We ran ωB97X-D3(BJ) on gaseous S(OH)(OiPr)⁻ (doublet, rearranged, anion of: hydroxo(isopropoxo)sulfur) and found that its Hirshfeld charge on the S atom is -0.36 e and its Hirshfeld spin population on the S atom is 0.64.
We ran ωB97X-D3(BJ) on gaseous S(NH2)2⁺ (doublet, cation of: diamidosulfur) and found that its Hirshfeld charge on the S atom is 0.47 e, its Hirshfeld charge on each amido ligand is 0.26 e, its Hirshfeld spin population on the S atom is 0.56 and its Hirshfeld spin population on each amido ligand is 0.22.
We ran ωB97X-D3(BJ) on gaseous Me2SO2⁻ (doublet, in loosely held pieces, anion of: dimethyl sulfone) (remark: the ion is at best metastable) and found that its Hirshfeld charge on the S atom is 0.15 e, its least positive Hirshfeld charge on one O atom is -0.49 e, its most positive Hirshfeld charge on one O atom is -0.45 e, its Hirshfeld spin population on the S atom is 0.00 and its Hirshfeld spin population on each O atom is 0.00.
We ran ωB97X-D3(BJ) on gaseous SH(NEtMe) (name: (ethylmethylamido)hydridosulfur) and found that its Hirshfeld charge on the S atom is -0.01 e, its Hirshfeld charge on the lone H on the central S is 0.04 e and its Hirshfeld charge on the ethylmethylamido ligand is -0.03 e.
When gaseous SO2Cl2⁻ (doublet, anion of: sulfuryl chloride) is calculated with ωB97X-D3(BJ), the Hirshfeld charge on the S atom is 0.40 e, the Hirshfeld charge on each O atom is -0.33 e, the Hirshfeld charge on each Cl atom is -0.36 e, the Hirshfeld spin population on the S atom is 0.26, the Hirshfeld spin population on each O atom is 0.05 and the Hirshfeld spin population on each Cl atom is 0.32.